{"formula": "Ba2MgIr4Ge4", "sg": "Cmcm", "case": "r2SCAN structure, axes b < a < c", "xc": "LAK + Boltzmann transport with a constant mean free path", "remark": "the same calculation in r2SCAN missed its lab check; so anisotropic that a polycrystal's value can lie far from the mean", "apparent carrier density from the size of the mean Hall coefficient at 295 K [×10²² cm⁻³]": 0.751, "Hall mobility at 295 K per nm of mean free path [cm²/(V s)]": 2.45}
{"formula": "adsorbed SiH₂I on Si/Ti-terminated Ti₅Si₃(0001)", "xc": "rev-vdW-DF2", "remark": "the program warned about an electronic state", "shortest bond from adsorbate Si to surface Ti [Å]": 2.49, "shortest bond from adsorbate I to surface Ti [Å]": 2.99, "longest Si-H bond length within the adsorbate [Å]": 1.56, "Si-I bond length within the adsorbate [Å]": 2.55}
{"formula": "product complex of the gas-phase reaction Si(CH3)2(N(CH3)2)2 + SiH(OSiH3)3 → SiH(CH3)2(N(CH3)2) + Si(OSiH3)3(N(CH3)2)", "case": "singlet; second reactant: a molecular model of a hydride; surface modeled: silica", "xc": "ωB97X-D3(BJ)", "entropy at 298 K and 1 bar relative to the separated reactants [J/(mol K)]": -185.7, "total Hirshfeld charge on the first reactant's atoms [e]": 0.07}
{"formula": "α-quartz SiO₂", "sg": "P3₂21", "case": "Cr incorporated on the Si sublattice (Cr_Si), total magnetization (μB): 1 for q = +1, 2 for q = 0", "xc": "DD-r2SCAN", "transition level above valence band (+1/0) [eV]": 2.27, "transition level below conduction band (+1/0) [eV]": 8.31}
{"formula": "a-InGaZnO (In:Ga:Zn = 1:3:2)", "case": "O atom (bonded to 2 Ga and 1 Zn at 1.83 to 1.94 Å), melt-quench model no. 2, without defects", "xc": "r2SCAN with semicore states", "remark": "such values missed their lab check; a learned potential made the glass", "quadrupole coupling C_Q of ¹⁷O [MHz]": 5.04}
{"formula": "substitutional N on a threefold-coordinated C site with three Si neighbors near the 4H-SiC/SiO₂ interface (polar faces)", "case": "in the 4H-SiC, 0.9 Å away from interface 2 with SiO₂, C face (0001̄)", "xc": "hybrid DFT (HSE06)", "remark": "one site in one model; shallow levels aren't counted", "stable charge across the gap of 4H-SiC [e]": 0.00}
{"formula": "SiH₂F(GeH₃) + H₂O₂ reaction yielding SiH₂F(OGeH₃) + H₂O in water", "case": "undissociated solutes at 1 mol L⁻¹ in pure water, no explicit solvent molecules", "xc": "r2SCAN-D4/SMD//B3LYP-D4", "remark": "checked against only a few measurements", "Gibbs energy of reaction at 25 °C [kJ/mol]": -455.1}
{"formula": "gaseous AlMe2(dmp)⁺", "case": "doublet, cation of: (3-dimethylaminopropyl)dimethylaluminium", "xc": "ωB97X-D3(BJ)", "zero-point energy [eV]": 6.555}
{"formula": "4H-SiC", "case": "Ti incorporated on the Si sublattice (Ti_Si), 4H phase, silicon k position, uncharged", "xc": "hybrid DFT (HSE06)", "remark": "from a small supercell, whose images affect the defect strongly", "distance from Ti to C (the 3 nearest C) [Å]": 1.98, "stretching force constant between Ti and C (the 3 nearest C) [eV/Å²]": 12.6, "distance from Ti to C (the 4th nearest C) [Å]": 2.02, "stretching force constant between Ti and C (the 4th nearest C) [eV/Å²]": 11.0}
{"formula": "InP", "case": "interstitial H atom (Hᵢ), spin magnetic moments of 1 and 0 μB in charge states 0 and -1, respectively, metastable in charge state 0", "xc": "DD-r2SCAN", "remark": "one charge is never the lowest (negative U); from an extrapolated curve; such barriers missed their lab check, and real ones can be far lower", "classical capture barrier from the configuration-coordinate curves (hole capture at charge -1) [eV]": 0.02}
{"formula": "Ru(0001), with a quarter layer of O in hcp hollows (2×2)", "case": "C atom (in C10H9Ru; bonded to H, 2 C and Ru, and to Ru of the surface) of the adsorbed product of the step RuCp2 → C10H9Ru* + H* (RuCp2 dissociates at a C-H bond of a ring), coverage 0.99 per nm²", "xc": "r2SCAN ΔSCF on r2SCAN+rVV10 geometries", "remark": "its lab check passed, but had no case like this; the product may have lower forms", "core-level C 1s binding energy (from the Fermi level, calibrated to one measured line) [eV]": 284.34}
{"formula": "bare Co(0001)", "case": "reaction HfI4 → HfI3* + I*, 0.84 nm² cell", "xc": "optB88-vdW//r2SCAN+rVV10", "remark": "not checked against measurements", "reaction energy (from the separated reactants to the adsorbed products, with the surface annealed) [eV]": -3.75}
{"formula": "beta-LiPb", "sg": "Pm-3m", "xc": "DFT (r2SCAN)", "remark": "the lattice has imaginary phonons at 295 K in one or more functionals", "lattice constant a [Å]": 3.5421, "expt.": "a = 3.52 Å (CsCl type)"}
{"formula": "adsorbed CH₃N(CH₂)CH₂CHN(CH₃)CH₃ on Co/Si-terminated CoSi(100)", "xc": "rev-vdW-DF2", "remark": "this method missed its lab check", "formation energy (against CH4(g), NH3(g) and H2(g)) [eV]": 4.57}
{"formula": "a-InGaZnO (In:Ga:Zn = 2:1:2)", "case": "O atom (bonded to 3 In and 1 Ga; 3.43 Å from the defect) at an O vacancy (charge +2; the missing O was bonded to 1 In and 2 Ga; nearest metals Ga at 2.6 Å, In at 2.7 Å, Ga at 2.8 Å, Zn at 3.3 Å and Ga at 3.3 Å)", "xc": "HSE06 on r2SCAN geometries", "remark": "such values missed their lab check; a learned potential made the glass", "quadrupole coupling C_Q of ¹⁷O [MHz]": -4.36}
{"formula": "Si(100)-(2×1), with one Cl on each dimer atom", "case": "surface Cl atom (bonded to In of the adsorbate; 2.6 Å above the adsorbate-free surface's top heavy atom) beside reacted InMe3 (split into C2H6ClIn (with Cl from the slab, with no bond to the surface) and CH3 (on Si)), coverage 0.85 per nm²", "xc": "HSE06 ΔSCF on r2SCAN+rVV10 geometries", "remark": "its lab check passed, but had no case like this; other products may be lower", "core-level Cl 2p3/2 binding energy (from the vacuum level of the adsorbate-free surface, calibrated to one measured line) [eV]": 203.22}
{"formula": "a-Al₂O₃ with a surface OH coverage of 7.2 per nm²", "case": "reaction pyrrole → NC4H4* + H* (by N-H scission), cell footprint 1.11 nm²", "xc": "rev-vdW-DF2//r2SCAN+rVV10", "remark": "not checked against measurements; one patch of a glass that a learned potential made; the slab has a lower form", "reaction energy (from the separated reactants to the adsorbed products) [eV]": 0.57}
{"formula": "HI on Al-terminated Al₃Ta(110)", "xc": "rev-vdW-DF2", "remark": "this method missed its lab check on binding energies; some starts fell apart, so it may be short-lived", "harmonic free energy of adsorption at 10 Pa (200 °C) [eV]": 0.72, "harmonic free energy of adsorption at 10 Pa (300 °C) [eV]": 0.93, "harmonic free energy of adsorption at 10 Pa (400 °C) [eV]": 1.13}
{"formula": "the gas-phase protolysis ZrCl4 + N2H4 → Zr(NH2NH)Cl3 + HCl", "xc": "transition-state theory with Eckart tunneling on CCSD(T)//ωB97X-D3(BJ)", "remark": "the same calculation in ωB97M-V missed its lab check on rates; its basis overbinds saddles with such heavy atoms, so the barrier is probably too low", "log10 of the rate constant in cm³ molecule⁻¹ s⁻¹ (100 °C, high-pressure limit)": -15.4, "log10 of the rate constant in cm³ molecule⁻¹ s⁻¹ (200 °C, high-pressure limit)": -14.9, "log10 of the rate constant in cm³ molecule⁻¹ s⁻¹ (300 °C, high-pressure limit)": -14.6, "log10 of the rate constant in cm³ molecule⁻¹ s⁻¹ (400 °C, high-pressure limit)": -14.3}
{"formula": "freestanding Hf₀.₅Zr₀.₅O₂ membrane with (001) faces and 2 cation layers, derived from the polar oIII polymorph (Pca2_1)", "case": "adsorbed OH⁻/H⁺ pairs at 1 per 26 Å² (anion on the positive face, cation on the negative), alternately stacked Hf and Zr planes, polar direction parallel to c", "xc": "LDA on r2SCAN+rVV10 geometries", "remark": "not checked against measurements", "energy of the crystal that it was cut from relative to the bulk monoclinic (P21/c) phase [meV per cation]": 43.9}
{"formula": "diffusion of the interstitial O along the coincidence interface of Al3Sc(111) with O-terminated α-quartz SiO2(0001)", "case": "3:4 coincidence cell, rotation angle 30°, SiO₂ strained by 1.7% and 1.7%", "xc": "DFT (r2SCAN)", "remark": "this method missed its lab check; an idealized interface; a lower structure may exist", "segregation energy from the same defect in bulk Al3Sc (negative if bound) [eV]": -2.32}
{"formula": "gas-phase reaction Zr(OMe)3(OSiMe3) → Zr(OMe)3 + OSiMe3", "xc": "a collision-limit estimate on CCSD(T)//PBE0-D3(BJ)", "remark": "not checked against measurements", "log10 of an upper bound on the high-pressure rate constant in s⁻¹ (200 °C)": -41.1, "log10 of an upper bound on the high-pressure rate constant in s⁻¹ (300 °C)": -30.3, "log10 of an upper bound on the high-pressure rate constant in s⁻¹ (400 °C)": -22.7}
{"formula": "Si3Ge (P-4m2) with Bi on 2.08% of the Si sites (7.5×10²⁰ cm⁻³)", "case": "ordered alloy, periodic array of neutral dopants, site beside 2 Si and 2 Ge, at the undoped r2SCAN lattice, site symmetry mm2, no spin-orbit coupling", "xc": "DFT (r2SCAN)", "remark": "not checked against measurements; another form is close in energy, and other methods may prefer it", "shift of the valence band edge on doping (aligned at the host's cores) [eV]": -0.031, "spectral weight kept by the valence band edge [%]": 98, "share of the valence band edge on Bi [%]": 2.7, "shift of the conduction band edge on doping (aligned at the host's cores) [eV]": -0.034, "spectral weight kept by the conduction band edge [%]": 98, "share of the conduction band edge on Bi [%]": 1.8}
{"formula": "a-InGaZnO (In:Ga:Zn = 3:1:1)", "case": "O atom (bonded to 3 In and 1 Ga; 3.34 Å from the defect) at interstitial H (charge -1; as H on metal; nearest metals Zn at 1.7 Å, In at 1.9 Å, In at 3.0 Å, In at 3.3 Å and Ga at 3.4 Å)", "xc": "DFT (r2SCAN)", "remark": "such values missed their lab check; a learned potential made the glass; usually not the lowest form at this charge", "quadrupole coupling C_Q of ¹⁷O [MHz]": 2.17, "field-gradient asymmetry η": 0.33}
{"formula": "aqueous Si–O hydrolysis (cluster: Si(OH)F₂-OSiH₃, model for: SiO₂, reagent: H2O, assisting species: H₂SO₄)", "case": "3 more waters included explicitly, 1 mol dm⁻³ etchant with its components already associated, proceeds associatively", "xc": "ωB97M-V/C-PCM//B3LYP-D4", "remark": "this method missed its lab check; the change with temperature is unreliable", "log10 of the Eyring rate per bond in s⁻¹ (80 °C, 1 mol/L of preassociated etchant)": 3.6, "log10 of the Eyring rate per bond in s⁻¹ (160 °C, 1 mol/L of preassociated etchant)": 3.5}
{"formula": "monoclinic HfO2", "sg": "P21/c", "case": "P on O's site, on the O site with 3 Hf neighbours at a mean 2.08 Å, net spin 1 μB at charge +2 and 0 μB at charge +1, in a metastable form at charge +1", "xc": "r2SCAN + one-dimensional multiphonon theory with HSE06 coupling", "remark": "it has rearranged away from the named sites; one charge is never the lowest (negative U); other routes probably dominate; such values missed their lab check badly, and real capture can be far faster", "direct multiphonon capture cross-section at 300 K (electron capture at charge +2) [cm²]": 6e-22}
{"formula": "OH-terminated amorphous InGaZnO₄ (6.9 OH/nm²)", "case": "reaction O-SiH2(NEt2)* + H2O → O-SiH2(OH)* + HNEt2 (co-reactant's ligand exchange; following O-H* + SiH2(NEt2)2 → O-SiH2(NEt2)* + HNEt2; the grafted Si is bonded to one O of the surface), cell cross-section 1.16 nm² parallel to the surface", "xc": "r2SCAN+rVV10", "remark": "one patch of a glass that a learned potential made", "zero-point correction to the activation barrier (from the adsorbed state) [eV]": 0.05, "zero-point correction to the transition-state energy (relative to the separated reactants) [eV]": 0.17, "zero-point correction to the adsorption energy before reaction [eV]": 0.11, "zero-point correction to the reaction energy (from the separated reactants to the separated products) [eV]": 0.09}
{"formula": "an extra La atom in amorphous SiOₓ with x = 1.5", "case": "charge +1, Fermi level at mid-gap, mean over cells' lowest sites", "xc": "HSE06 on r2SCAN geometries", "remark": "not checked against measurements; the glass is a bond-switching model", "solution energy (against a free La atom) [eV]": -4.31}
{"formula": "cleavage of the Al-O bond in Al(OH)₂(H₂O)-OSi(OH)₃ (a model cluster for Al silicate) by aqueous HBr", "case": "microsolvated by 3 additional H2O, c(preassociated etchant) = 1 mol/L, entering ligand first adds to the metal center", "xc": "ωB97M-V/C-PCM//B3LYP-D4", "remark": "this method missed its lab check; the metal has fewer neighbors than in many solids, so may react far more easily than its film; the metal may hold too few waters; ωB97M-V's barriers on metals are below measured ones; forms with a further bridge, which can be much lower, were left out", "Gibbs energy barrier at 25 °C (largest rise from the reactants or any minimum reached first) [kJ/mol]": 50.7, "log10 of the Eyring rate per bond in s⁻¹ (25 °C, 1 mol/L of preassociated etchant)": 3.9}
{"formula": "a bilayer of α-In2Se3 (fourfold side down) on α-In2Se3 (fourfold side up) sliding from AcBbA BcCaB to AcBbA CaAbC stacking", "case": "at -2% biaxial strain, sites lettered from the bottom, anions in capitals", "xc": "optB86b-vdW", "remark": "the same calculation in r2SCAN+rVV10 missed its lab check; a layer's own planes slip at some shifts, so it may keep its form only by symmetry; sensitive to the choice of valence shells", "width of a shear domain wall (Frenkel-Kontorova model) [nm]": 3.56}
{"formula": "complex of N_Se and an adjacent in-plane V_Se in a free-standing 2H-phase MoSe₂ monolayer", "xc": "hybrid DFT (HSE06)", "remark": "such values missed their lab check", "transition level above valence band (+1/0) [eV]": -0.10, "transition level below conduction band (+1/0) [eV]": 2.08, "transition level relative to the vacuum level (+1/0) [eV]": -5.83, "transition level above valence band (0/-1) [eV]": 0.83, "transition level below conduction band (0/-1) [eV]": 1.14, "transition level relative to the vacuum level (0/-1) [eV]": -4.89}
{"formula": "amorphous In-Ga-Zn oxide (In:Ga:Zn = 2:1:1)", "case": "O atom (bonded to 2 In and 2 Zn at 1.94 to 2.20 Å), defect-free, quenched sample 6", "xc": "DFT (r2SCAN)", "remark": "such values missed their lab check; a learned potential made the glass", "quadrupole coupling C_Q of ¹⁷O [MHz]": 0.93, "field-gradient asymmetry η": 0.83}